Calculated properties

compound & symmetry & theory & result \\
\hline
Li$_2$ZrTeO$_6$ & R3 & r²SCAN & d$_h$ 5.4 pC/N; minimum principal strain per unit electric field along the polar axis -0.8 pC/N; largest shear component of the piezoelectric tensor d$_{ij}$ 3.9 pC/N; maximum thickness-shear electromechanical coupling coefficient k² 0.9 % \\
CdZn4O5 & I-4m2 & r²SCAN & d$_h$ 0.0 pC/N; largest shear component of the piezoelectric tensor d$_{ij}$ 22.5 pC/N; maximum thickness-shear electromechanical coupling coefficient k² 20.0 % \\